Simulation summary

* a free-standing (011) film of 8 cation layers cut from monoclinic (P21/c) Hf0.5Zr0.5O2, Hf and Zr in alternate planes, with 1 HCl taken up on each face per 38 Å² cell: r2SCAN on r2SCAN+rVV10 geometries (remark: not checked against measurements; sensitive to the arrangement of H) absolute value of the vacuum-level discontinuity across the film 0.09 eV